With rSCAN, we obtain for Zn3AuPt2 (P4/mmm) an enthalpy of formation of -0.5 eV/atom.